Simulation summary

1. HBr-induced splitting of In(OH)2(H2O)-PH2 (InP model cluster) at its In–P bond under aqueous conditions, 3 additional explicit water molecules, 1 M preassociated etchant, incoming ligand binds to the metal first: r²SCAN-D4/SMD//B3LYP-D4 (remark: this method missed its lab check; includes the metal's uptake of water; the metal may hold too few waters) relative free energy ΔG of IM1 at 25 °C (bond still intact, new ligand other than water at the metal centre, separated reactants taken as zero) -72.7 kJ mol⁻¹, Gibbs energy ΔG at 25 °C of transition state 2 (3 hydrogen transfers) referenced to infinitely separated reactants 4.1 kJ mol⁻¹, Gibbs free energy change at 25 °C from the separated reactants to the second intermediate, with the bond intact and a new non-water ligand on the metal center -35.5 kJ mol⁻¹
2. a-In–Ga–Zn–O with cation ratio In:Ga:Zn = 2:1:3, Zn atom (bonded to 4 O at 1.90 to 2.03 Å), defect-free, melt-quenched sample 5: r2SCAN meta-GGA (remark: such values missed their lab check; a learned potential made the glass) ⁶⁷Zn NMR quadrupolar coupling parameter C_Q 12.4 MHz, asymmetry parameter of the nuclear quadrupole interaction 0.88
3. bare Mo(110) surface, Br atom (bonded to 3 Mo of the surface; one of 3 alike) of reacted SiBr4 (split into BrSi (on Mo) and 3 × Br (on Mo)), coverage = 0.89/nm2: r²SCAN+rVV10 (remark: other products may be lower) minimum Br–Mo bond distance to the substrate 2.65 Å, Br-Mo bond length to surface (max) 2.70 Å, perpendicular height above the outermost heavy atom of the adsorbate-free substrate 2.1 Å
4. uptake of one C7H6O3 molecule by [WO2(OH)2(H2O)2](aq) to produce [WO(C7H4O3)(OH)2(H2O)](aq) with loss of 2 H2O, ligand, in any protonation state: salicylate: ωB97M-V/C-PCM//B3LYP-D4 with no outer waters (remark: not checked against measurements, and ωB97M-V/SMD's mean absolute error on binding constants is 9.3 log units) logarithmic equilibrium constant log K at 25 °C 0.7
5. MgO (magnesium oxide) (Fm-3m), Al-vacancy pair (Al(Mg)–V(Mg)), charge state +1, spin S = 1, roughly C2v local symmetry: PBEsol on HSE06 geometries spin population summed over all Al atoms 0.00 electrons, spin population summed over all Mg atoms -0.02 electrons, spin population summed over all O atoms 2.02 electrons
6. step SiI* → I* + Si* on HfSi(210) (Si termination, axes b < c < a): optB88-vdW//rev-vdW-DF2 (remark: the same calculation in rev-vdW-DF2 missed its lab check) activation energy (E_a) relative to the adsorbed reactant state 0.12 eV
7. AlN (aluminum nitride) (P63mc), V on Al's site at the threading screw (c-type) dislocation, [0001] Burgers vector, [0001] line, energetically preferred core among those found, defect–defect distance along the line 10.0 Å: r2SCAN meta-GGA (remark: this method missed its lab check in Si) defect–dislocation interaction energy at defect charge q = 0, with attraction counted as positive 1.42 eV, defect–dislocation interaction energy at defect charge q = +2, with attraction counted as positive 2.05 eV, defect–dislocation interaction energy at defect charge q = +1, with attraction counted as positive 1.60 eV, defect–dislocation interaction energy at defect charge q = -1, with attraction counted as positive 3.11 eV
8. second transition state in the aqueous cleavage of the Si-H bond of Si(SiH3)(OH)2-H (a cluster model of silicon) by NH2O⁻, 3 further explicit waters, etchant at 1 mol/L, associative path; at this point: Si-H breaks: ωB97M-V/SMD//B3LYP-D4 WBI(Si–H_leaving) 0.10, intrinsic atomic orbital partial charge on the central silicon atom 1.47 e, intrinsic atomic orbital (IAO) charge of the departing hydrogen -0.53 e
9. O vacancy near the o-Hf0.5Zr0.5O2(100)/a-Al2O3 interface, mixed Al/Hf/Zr coordination (2/1/1), 0.1 Å inside a-Al2O3 from interface 2: HISS (remark: one site in one model; the same calculation in HSE06 missed its lab check) spacing of the (q/q−1) and (q+1/q) charge transition levels, U_eff = ε(q/q−1) − ε(q+1/q), at q = 0 0.88 eV
10. (111)-oriented bixbyite Y2O3 with a bare surface, C atom (bonded to H and 2 O, and to O of the surface) of intact adsorbed HCOOH, coverage = 0.52/nm2: r²SCAN+rVV10 (remark: at best metastable, as a reacted form is lower) carbon–hydrogen bond length 1.10 Å, minimum C–O bond length 1.31 Å, longest C–O bond 1.53 Å, d(C–O_surf) 1.42 Å, perpendicular height above the outermost heavy atom of the adsorbate-free substrate 1.0 Å
11. β-silicon nitride, P-Ti pair (P(Si)–Ti(Si)), charge 0, spin 1/2, about C1 symmetry, nucleus: Si with 4 N at 1.68 to 1.74 Å, 3.13 Å from the atom with the most spin: r²SCAN on HSE06 geometries (remark: the isotropic part lacks core polarization) ²⁹Si a_iso -17.0 MHz, b(²⁹Si) (A∥ = a + 2b) -1.18 MHz
12. •Ga≡N3 defect near the interface of SiO2 on polar-face Al0.25Ga0.75N, 0.6 Å into the Al0.25Ga0.75N from interface 1, the metal face, (0001), of Al0.25Ga0.75N against SiO2, total charge 0, reaction: Ga• + H2O → Ga-OH + H: RPBE + transition-state theory with a kT/h prefactor (remark: one path at one site in one model; the released atom ends up bonded, not free; more than one step, with one saddle converged; not checked against measurements) order of magnitude, log10(k/s⁻¹), of the forward rate with zero-point vibrational energy correction at 125 °C -3.2, order of magnitude, log10(k/s⁻¹), of the forward rate with zero-point vibrational energy correction at 400 °C 3.6
13. gaseous Nb(O)HEt2, name: diethylhydridooxoniobium: G0W0@ωB97X-D3(BJ)//ωB97X-D3(BJ) (remark: not checked against measurements) negative of the energy of occupied level 13 relative to vacuum, counted from the highest, degenerate levels grouped 24.5 eV, negative of the energy of occupied level 14 relative to vacuum, counted from the highest, degenerate levels grouped 26.2 eV
14. ordinary Si-Si bond near the interface between SiO2 and Si(001) (model 2), 1.9 Å into the Si from interface 1, total charge 0, reaction: Si-Si + HF → Si-F + H-Si: r2SCAN meta-GGA (remark: one path at one site in one model; an end point may not be fully relaxed; the reactants have a lower arrangement; not checked against measurements) forward barrier height 1.50 eV, reaction energy -0.87 eV
15. inward hopping of H atoms at the stepped (211) facet of Rh, most weakly bound H adatom at a coverage of 9.9 atoms/nm² (7 per cell), the rest remaining adsorbed, from its most stable surface site to its most stable subsurface site within 2.15 Å of the surface: BEEF-vdW on rescaled rev-vdW-DF2 geometries (remark: not checked against measurements; the saddle leads to a state with another adatom moved) overall energy barrier without zero-point correction 0.69 eV
16. Cr at the coincidence heterointerface of Cu(111) on Si-terminated 3C-SiC(111), area per solute 0.72 nm², supercell with 13:9 surface cells, rotation angle 13.9°, in-plane strains in SiC of -1.4% and -1.4%: DFT (PBEsol) (remark: the same calculation in r2SCAN missed its lab check; an idealized interface, with no sites tried inside the SiC; the conductor would break within itself first) Rice-Wang ΔW_sep per solute, solute retained on the cleaved Cu surface (< 0 embrittling) 0.68 eV
17. cubic BAs (F-43m), Bi on B's site, net spin 1 μB at charge +1 and 0 μB at charge 0: r2SCAN meta-GGA (remark: this method missed its lab check) E(+1/0) - E_VBM 0.76 eV, E_CBM - E(+1/0) 0.61 eV
18. oxygen vacancy (V_O) in the vicinity of the Al2SiO5/GaN(0001) interface, 1.1 Å into a-Al2SiO5 from interface 2, N-face GaN(000-1)/a-Al2SiO5, site bonded to 2 Al and 1 Si: HSE06 hybrid DFT (remark: one site in one model) total spin magnetic moment (q = 0) 0.00 μB, closest Si···Al approach across the vacancy at charge state 0 2.66 Å
19. the reaction Ru(CH2CHCH2)2(cod)* → Ru(CH2CHCH2)2* + cod* on Ru(0001) precovered with 1.9 CH2CHCH2 per nm², 1.59 nm² cell, cod: 1,5-cyclooctadiene: RPBE//rev-vdW-DF2 (remark: DFT didn't follow the whole path; the saddle is mainly another motion than the bond's breaking; the clean surface's value is doubtful) transition-state energy relative to that on the clean surface, both referenced to the gas phase 1.03 eV
20. surface reaction N2O(ads) → NO(ads) + N(ads) on Cp-covered Ir(111) (1.9 Cp nm⁻²), slab area 1.61 × 10⁻¹⁴ cm² per cell: rev-vdW-DF2 (remark: the layer has a lower arrangement that the search missed; the barrier may be too high, as the path starts above the reactants' lowest state; counts from the reactant's rearranged layer; the top may be too high, as its layer is in a higher form than the reactant's) breaking N–N bond length in the transition state 1.74 Å, ν‡ (magnitude of the imaginary frequency, fixed slab) 47 1/cm, net Bader charge of the adsorbate at the transition state -0.75 e, ZPE(TS) − ZPE(reactant state) -0.03 eV
21. a-In–Ga–Zn–O with cation ratio In:Ga:Zn = 2:1:2, Ga atom (with a share of the trapped electrons; neighbours O at 1.92, 1.93 and 1.94 Å; nearest metal Zn at 2.45 Å; 1.74 Å from the defect) at an O vacancy (charge 0; the missing O was bonded to 1 In, 1 Ga and 1 Zn; nearest metals Ga at 1.7 Å, Zn at 1.8 Å, Zn at 2.6 Å, In at 2.9 Å and Ga at 3.7 Å): r2SCAN meta-GGA (remark: a learned potential made the glass) defect-induced increase in the s-electron population of the atom's sphere 0.13
22. CuAl2 (copper dialuminide) (I4/mcm), (001) slab, C16 structure, 16.8 Å slab, relaxed in the 1×1 cell, cut between atomic planes 1.20 Å apart, with Cu outermost on one side and Al on the other, on the side cut with Cu outermost, for the Al atom 1.20 Å below the outermost atom: r2SCAN meta-GGA vertical shift from the bulk lattice site (positive towards the vacuum) 0.21 Å, in-plane displacement from the bulk position 0.84 Å, Bader effective charge Q 1.13 e, closest Al-Cu contact 2.398 Å
23. gas-phase dissociative electron attachment e⁻ + NbF4(OtBu) → NbF4⁻ + OtBu: PBE0-D3(BJ)//ωB97X-D3(BJ) (remark: not checked against measurements) minimum energy thermochemically required for the reaction at 0 K 2.60 eV
24. (101)-oriented α-cristobalite SiO2 with a single-silanol surface concentration of 4.9 × 10¹⁴ cm⁻², C atom (in C3H8Si; bonded to 3 H and Si; one of 2 alike) of the adsorbed product of the step O-SiMe3* + H → O-SiMe2(CH2)* + H2 (earlier: SiMe3(NMe2) binds at O-H and loses NMe2 as HNMe2), coverage = 0.61/nm2: r²SCAN ΔSCF on r²SCAN+rVV10 geometries (remark: not checked against measurements; the product may have lower forms) E_B(C 1s) − E_B(C 1s of C bonded to 3 H and one Si in SiMe3(NMe2) gas) 0.06 eV
25. InAs (F-43m), in biaxial tension in (111), equal strains in the plane, free along its normal: DFT (PBEsol) in-plane Cauchy stress (σ_1 + σ_2)/2 under 0.8% biaxial strain 0.89 GPa, in-plane Cauchy stress (σ_1 + σ_2)/2 under 2% biaxial strain 2.14 GPa, in-plane Cauchy stress (σ_1 + σ_2)/2 under 4% biaxial strain 4.00 GPa, in-plane Cauchy stress (σ_1 + σ_2)/2 under 6% biaxial strain 5.54 GPa, in-plane Cauchy stress (σ_1 + σ_2)/2 under 8% biaxial strain 6.77 GPa, in-plane Cauchy stress (σ_1 + σ_2)/2 under 10% biaxial strain 7.74 GPa
26. gallium zinc oxide (amorphous, 1 Ga per 5 Zn), O atom (neighbours Ga at 1.83 Å (which has 4 O), Zn at 1.99 Å (4 O), Zn at 2.02 Å (4 O), Zn at 2.27 Å (5 O)), no defects, quench #6, broadening = 1 eV, energy calibrated to expt. ZnO peak: r²SCAN with a full core hole (remark: such values missed their lab check; a learned potential made the glass) O K-edge absorption onset at a cross section of 0.25 Mb 531.79 eV, spectral centroid E_c of the oxygen K-edge absorption in the range 528 to 548 eV 538.56 eV, oxygen K-shell absorption peak energy E_p (only peak) 537.5 eV
27. N diffusion along the coincidence interface of Cu(111) with N-terminated wurtzite AlN(000-1), lattices matched 13:9 by surface cells, in-plane rotation 13.9°, AlN lattice strained to fit by -2.2% and -2.2%: DFT (PBEsol) (remark: the same calculation in r2SCAN missed its lab check; an idealized interface; the cell's two interfaces act on each other across the thin layer) relative energy of substitutional N, referenced to the most stable N state there 0.48 eV, relative energy of interstitial N, referenced to the most stable N state there 0.00 eV
28. NbSi2 (niobium disilicide) (P6222), free-standing 1.1 nm thick (0001) film, conduction along [10-10] at 300 K, 5 atomic planes thick: PBEsol + non-self-consistent spin-orbit coupling on rescaled r²SCAN geometries (remark: not checked against measurements) ballistic electrical conductance per unit transverse length 7.57 G₀/nm, conductance per unit cross-section in the ballistic limit 0.537 ×10¹⁵ S/m², (G_bal/A)/(G_bal/A)_bulk 1.54, conductivity relative to bulk at the same constant relaxation time 1.02
29. A-lanthana, Co-for-La substitution (Co(La)), charge +1, spin 5/2, about C3v symmetry, nucleus: La with 7 O at 2.32 to 2.72 Å, 3.35 Å from the atom with the most spin, mean of 3 alike: DD-PBE0 on HSE06 geometries net unpaired spin inside the atomic Voronoi polyhedron -0.001 electrons
30. gaseous ZrOF, name: fluorooxozirconium: G0W0@ωB97X-D3(BJ)//ωB97X-D3(BJ) (remark: not checked against measurements) negative of the energy of occupied level 1 relative to vacuum, counted from the highest, degenerate levels grouped 7.3 eV, negative of the energy of occupied level 2 relative to vacuum, counted from the highest, degenerate levels grouped 11.6 eV, negative of the energy of occupied level 3 relative to vacuum, counted from the highest, degenerate levels grouped 11.8 eV, negative of the energy of occupied level 4 relative to vacuum, counted from the highest, degenerate levels grouped 14.6 eV, negative of the energy of occupied level 5 relative to vacuum, counted from the highest, degenerate levels grouped 15.0 eV, negative of the energy of occupied level 6 relative to vacuum, counted from the highest, degenerate levels grouped 26.1 eV
31. gaseous NbOCl3, name: trichlorooxoniobium: G0W0@ωB97X-D3(BJ)//ωB97X-D3(BJ) (remark: not checked against measurements) negative of the energy of occupied level 1 relative to vacuum, counted from the highest, degenerate levels grouped 12.3 eV, negative of the energy of occupied level 2 relative to vacuum, counted from the highest, degenerate levels grouped 12.3 eV, negative of the energy of occupied level 3 relative to vacuum, counted from the highest, degenerate levels grouped 12.6 eV, negative of the energy of occupied level 4 relative to vacuum, counted from the highest, degenerate levels grouped 12.9 eV, negative of the energy of occupied level 5 relative to vacuum, counted from the highest, degenerate levels grouped 13.9 eV, negative of the energy of occupied level 6 relative to vacuum, counted from the highest, degenerate levels grouped 13.9 eV
32. fragmentation of adsorbed Si3H8 into adsorbed SiH3SiHSiH3 and one hydrogen adatom on the Si-terminated (111) face of C54 TiSi2 precovered with fluorine at an areal density of 15.4 atoms/nm², slab area 1.36 × 10⁻¹⁴ cm² per cell: harmonic transition-state theory on r²SCAN+rVV10//rev-vdW-DF2 (remark: the same calculation in rev-vdW-DF2 missed its lab check on clean surfaces' barriers; the surface itself rearranges; the layer rearranges into a lower form than its reference; an adsorbed state may be short-lived; it may split as it lands; the layer has a lower arrangement that the search missed; counts from the reactant's rearranged layer; the top may be too high, as its layer is in a higher form than the reactant's; may include a further rebuilding of the surface) log10 of the forward rate constant in s⁻¹ at 200 °C -15.5, log10 of the forward rate constant in s⁻¹ at 300 °C -10.7, log10 of the forward rate constant in s⁻¹ at 400 °C -7.3